Computed values

Task: estimate the LAK on r2SCAN geometries result for a Zn atom (bonded to 4 O at 1.88 to 2.06 Å) in InGaZnO₄ (amorphous, low density, 5.24 g/cm³) (pristine structure from quench run 5) (remark: such values missed their lab check; a learned potential made the glass).
Answer: quadrupole coupling C_Q of ⁶⁷Zn 26.0 MHz

Task: estimate the LAK on r2SCAN geometries result for a Zn atom (neighbours O at 1.97, 1.98, 2.00 and 2.16 Å; nearest metal Zn at 2.83 Å; 2.3 Å from the defect) at an O vacancy (charge +2; the missing O was bonded to 2 In and 2 Zn; nearest metals Zn at 2.3 Å, In at 2.5 Å, Zn at 2.6 Å, In at 3.1 Å and In at 3.3 Å) in amorphous In-Ga-Zn oxide (In:Ga:Zn = 4:2:3) (remark: such values missed their lab check; a learned potential made the glass; the sign means little, as η is near 1).
Answer: quadrupole coupling C_Q of ⁶⁷Zn -12.3 MHz and field-gradient asymmetry η 0.93

Q: What does HSE06 on r2SCAN geometries give for a Zn atom (bonded to 4 O; 3.43 Å from the defect) at an O vacancy (charge +2; the missing O was bonded to 2 In and 2 Zn; nearest metals Zn at 2.4 Å, In at 2.4 Å, In at 2.4 Å, Zn at 2.9 Å and Zn at 3.4 Å) in amorphous indium gallium zinc oxide with an atomic ratio of In:Ga:Zn = 1:1:4 (remark: such values missed their lab check; a learned potential made the glass)?
A: The quadrupole coupling C_Q of ⁶⁷Zn is 7.1 MHz.

Task: estimate the DFT-r2SCAN result for a Zn atom (bonded to 4 O; to 5 O without the defect; 3.51 Å from the defect) at an O vacancy holding two H (charge +2; as one H on metal and a hydroxyl; the missing O was bonded to 4 In; nearest metals In at 1.9 Å, In at 2.2 Å, In at 2.3 Å, In at 2.3 Å and Zn at 3.5 Å) in amorphous In-Zn oxide (In:Zn = 1:1) (remark: such values missed their lab check; a learned potential made the glass).
Answer: quadrupole coupling C_Q of ⁶⁷Zn 18.9 MHz and field-gradient asymmetry η 0.81

Q: What does DFT-r2SCAN give for a Zn atom (bonded to 5 O; 4.00 Å from the defect) at an O vacancy (charge +2; the missing O was bonded to 1 In and 3 Zn; nearest metals Zn at 2.0 Å, In at 2.3 Å, Zn at 2.4 Å, Zn at 2.5 Å and In at 3.6 Å) in amorphous indium gallium zinc oxide with an atomic ratio of In:Ga:Zn = 5:1:6 (remark: such values missed their lab check; a learned potential made the glass)?
A: The quadrupole coupling C_Q of ⁶⁷Zn is 21.4 MHz and the field-gradient asymmetry η is 0.34.

Task: estimate the DFT-r2SCAN result for a Zn atom (bonded to 5 O at 1.86 to 2.31 Å) in amorphous indium gallium zinc oxide with an atomic ratio of In:Ga:Zn = 1:2:1 (pristine structure from quench run 1) (remark: such values missed their lab check; a learned potential made the glass).
Answer: quadrupole coupling C_Q of ⁶⁷Zn -27.2 MHz and field-gradient asymmetry η 0.44

Task: estimate the HSE06 on r2SCAN geometries result for a Zn atom (bonded to 4 O; 2.60 Å from the defect) at interstitial H (charge -1; as a hydroxyl; nearest metals In at 2.4 Å, Zn at 2.6 Å, In at 2.8 Å, In at 2.8 Å and In at 3.1 Å) in amorphous indium gallium zinc oxide with an atomic ratio of In:Ga:Zn = 4:1:1 (remark: such values missed their lab check; a learned potential made the glass; metals trap two of the electrons, and in HSE06 such forms are almost never as stable as charge +1; includes a lasting rearrangement of the glass).
Answer: quadrupole coupling C_Q of ⁶⁷Zn 29.1 MHz

Q: What does LAK on r2SCAN geometries give for a Zn atom (bonded to 5 O at 1.90 to 2.42 Å) in amorphous indium gallium zinc oxide with an atomic ratio of In:Ga:Zn = 5:1:3 (pristine structure from quench run 4) (remark: such values missed their lab check; a learned potential made the glass)?
A: The quadrupole coupling C_Q of ⁶⁷Zn is -26.5 MHz.